Calculated properties

When the Mg-Pt-Cu-In compound MgPtCuIn [No. 216] is calculated with r2SCAN+rVV10, the density of states N(E) averaged over approximately E$_{F}$ ± 0.4 eV is 0.295 states/eV per atom.
When the (110) facet of YTaN$_{2}$O [No. 26] (thickness t = 12.5 Å) is calculated with HSE06, the ionization energy is 6.49 eV.
When ordered Cd$_{0.75}$Zn$_{0.25}$S$_{0.25}$Te$_{0.75}$ [No. 38] is calculated with HSE06, the hole eff. mass (directional harmonic avg.) is 0.235 m0.
When the rubidium strontium zinc sulfide Rb$_{2}$SrZn$_{2}$S$_{4}$ [No. 12] is calculated with r²SCAN, the electron effective mass is 0.30 m0.